First-principles data

| Crystal | Case | Method | Result |
|---|---|---|---|
| gaseous AuMe(CO)⁻ | doublet, anion of: carbonyl(methyl)gold | ωB97X-D3(BJ) | zero-point vibrational energy (ZPVE) 1.109 eV; lowest harmonic vibrational wavenumber 56 cm-1; highest harmonic vibrational frequency 3061 cm-1 |
| gaseous MgCl(NH2)⁻ | doublet, anion of: amidochloromagnesium | ωB97X-D3(BJ) | zero-point vibrational energy (ZPVE) 0.668 eV; lowest harmonic vibrational wavenumber 120 cm-1; highest harmonic vibrational frequency 3638 cm-1 |
| gaseous AlCl(OEt)⁻ | singlet, anion of: chloro(ethoxo)aluminium | ωB97X-D3(BJ) | zero-point vibrational energy (ZPVE) 1.940 eV |
| gaseous ZrCl(OMe)3⁺ | doublet, cation of: chlorotrimethoxozirconium | ωB97X-D3(BJ) | zero-point vibrational energy (ZPVE) 3.364 eV |
| gaseous SbH2(SH) | name: dihydrido(sulfanyl)antimony | ωB97X-D3(BJ) | zero-point vibrational energy (ZPVE) 0.636 eV; lowest harmonic vibrational wavenumber 164 cm-1; highest harmonic vibrational frequency 2762 cm-1 |
| gaseous Ti(vinyl)Cl3 | name: trichloro(vinyl)titanium | ωB97X-D3(BJ) | zero-point vibrational energy (ZPVE) 1.250 eV |
| gaseous Si(tBu)Cl2 | name: (tert-butyl)dichlorosilicon | ωB97X-D3(BJ) | zero-point vibrational energy (ZPVE) 3.431 eV |
| gaseous Al(nPr)Cl | name: chloro(propyl)aluminium | ωB97X-D3(BJ) | zero-point vibrational energy (ZPVE) 2.587 eV |